Computed values

compound  space group  case  theory  remark  surface energy [J/m²]  measured
YAuCuIn (110) surface  F-43m  film thickness 9.5 Å  PET-MAD-S 1.6 (machine-learned potential)  -  1.12  -
chromous bromide (001) surface  P4_2/mnm  film thickness 7.5 Å  r²SCAN  -  0.57  -
Sc2BiTe (11-20) surface  R-3m  film thickness 6.2 Å  r²SCAN  -  0.87  -
SiC  Amm2  (010) surface, 9.4 Å film  LDA  doubtful: it includes the strain energy of another functional's geometry  2.53  SiC (hexagonal, P63mc): mean surface energy 3 J/m²
SrGa2Al (001) surface  Pnma  film thickness 17.2 Å  WC  doubtful: it includes the strain energy of another functional's geometry  0.92  -
NiSbTe (001) surface  P2_13  film thickness 6.3 Å  HSE  doubtful: it includes the strain energy of another functional's geometry  0.48  -
Hf6AuAs2  P-62m  (10-10) surface, 6.4 Å film  r²SCAN  -  1.76  -
Sc3Ru2Co (010) surface  Cmmm  film thickness 19.9 Å  r²SCAN  -  2.12  -
GdGa2 (11-20) surface  P6/mmm  film thickness 6.3 Å  GGA-PBEsol  -  1.40  -
Ni3Cu5In4 (10-10) surface  P-3m1  film thickness 11.1 Å  GGA-PBEsol  -  1.38  -
Sc5GeS4 (001) surface  I4/m  film thickness 10.4 Å  PET-OMat-S (machine-learned potential)  -  0.49  -
TiAuZn2 (110) surface  Fm-3m  film thickness 4.4 Å  r²SCAN  -  1.16  -
ZrNbO4 (110) surface  I4_1md  film thickness 7.2 Å  LDA  doubtful: it includes the strain energy of another functional's geometry  1.41  -
RuBiAs (010) surface  P2_1/c  film thickness 6.4 Å  r²SCAN+SOC  doubtful: it includes the strain energy of another functional's geometry  0.91  -
Ti3Ag  P4/nmm  (100) surface, 7.2 Å film  PET-OMAD-S (machine-learned potential)  doubtful: the cells may differ in a second way, such as a distortion that only some of them made, so their differences needn't come from the stated change  1.93  -
ordered Mg0.4Hg0.2Zn0.4Se (100) surface  I-4m2  film thickness 6.2 Å  HSE  -  0.39  -
Ba2CaBiO6 (11-20) surface  R-3  film thickness 9.2 Å  GGA-PBEsol  -  0.85  -
Fe2AlSi (110) surface  P4/mmm  film thickness 7.9 Å  MACE-MPA-0 (machine-learned potential)  -  1.78  -
AgGa3Al (10-10) surface  P6_3mc  film thickness 10.2 Å  GGA-PBEsol  -  0.78  -
Ti2Co2Cu (100) surface  P4/mbm  film thickness 13.3 Å  LDA  doubtful: it includes the strain energy of another functional's geometry  2.80  -
TiPdSi (110) surface  Pnma  film thickness 9.7 Å  r²SCAN+D3(BJ)  doubtful: it includes the strain energy of another functional's geometry  2.65  -
K4H3F  I4/mmm  (100) surface, 11.0 Å film  GGA-PBEsol  -  0.15  -
PtNi3 (100) surface  I4/mmm  film thickness 5.4 Å  EAM (force field)  -  2.30  -
MgCd2Se3  C2/m  (100) surface, 11.8 Å film  HSE  -  0.54  -